{"formula": "amorphous HfO₂ surface with an OH density of 6.7 nm⁻²", "case": "reaction Mo(cht)(CO)3 → Mo(cht)(CO)2* + CO (Mo(cht)(CO)3 = tricarbonyl(cycloheptatriene)molybdenum), in-plane cell area 1.19 nm²", "xc": "ωB97M-V//r²SCAN+rVV10", "remark": "not checked against measurements; one patch of a glass that a learned potential made", "reaction energy (from the separated reactants to the adsorbed products) [eV]": -0.49, "reaction energy (from the separated reactants to the separated products) [eV]": -0.24, "desorption energy of the gaseous product [eV]": 0.25}